Computed values

TiVGe (Pnma), (1 0 0) facet, 13.2 Å film by DFT-r2SCAN (remark: doubtful: the cells may be in different spin or electronic states, so their differences needn't come from the stated change) => surface energy per unit area 2.8 J/m²
TiPd (P4/mmm), (1 1 0) facet, 3.9 Å film by PBEsol+DMFT => largest long-lived d-shell local moment in the paramagnetic state 0.722 Bohr magnetons, instantaneous d-shell moment (maximum over sites) 1.777 Bohr magnetons, quasiparticle mass renormalisation 1.691
CrRh2, (010) thin film, about 14 Å thick ({10-10} on the underlying hexagonal axes), with Ir for the outermost Rh by WC => calculated bandgap 0.0 eV
Zr2Ti2VC5 (R-3m), substitutional B impurity at the C site (B_{C}) (next to 3 Ti and 3 Zr), 1 in 20 by DFT-r2SCAN => a-axis length 3.164 Å, unit cell dimension c 38.44 Å, mean dopant–neighbour distance over the 6 closest atoms 2.290 Å, relative change in volume per atom 0.550 %
As4Te3S3 (Cm) by HSE06+D3 => calculated bandgap 1.2 eV
lead dichloride (Fm-3m), neutral Cl self-interstitial (Cl_{i}), 24-atom cell by DFT-HSE06 => total magnetic moment per cell 1 Bohr magnetons, largest on-site spin moment 0.441 Bohr magnetons
β-mercury tetraborate, substitutional Si impurity at the B site (Si_{B}) (site 2 of 2), 1 in 16 by DFT-r2SCAN => a-axis length 10.84 Å, lattice parameter b 4.455 Å, unit cell dimension c 4.250 Å, mean dopant–neighbour distance over the 4 closest atoms 1.618 Å, relative change in volume per atom 4.379 %
Sr3Ca4 (I4/mmm) by r2SCAN+rVV10 => electronic DOS in a window of about ±0.2 eV centered on the Fermi energy 1.343 states/eV per atom
Ba4PI5 (C2/m), (0 1 0) facet, 9.7 Å film by DFT-HSE06 => calculated bandgap 2.4 eV
Ti4FeNi (P4/mmm), (1 1 0) facet, 8.4 Å film by DFT-HSE06 => electronic DOS in a window of about ±0.2 eV centered on the Fermi energy 0.707 states/eV per atom
Ti3GaAl2 (C2/m) by SevenNet-0 (machine-learned potential) => formation energy from the elements -0.5 eV atom⁻¹
Na2TaBiO6 (R3), substitutional Hg impurity at the Na site (Hg_{Na}) (site 2 of 2), 1 in 8 by DFT-r2SCAN (remark: doubtful) => unit cell dimension c 13.95 Å, mean dopant–neighbour distance over the 3 closest atoms 2.228 Å